Simulation summary

compound, symmetry, theory, remark, formation energy referenced to the P6/mmm phases of LuCo3B2 and LuRu3B2 [meV per atom]
Lu2Co3Ru3B4, Cmmm, GGA-PBE, doubtful: it includes the strain energy of another functional's geometry, 33.94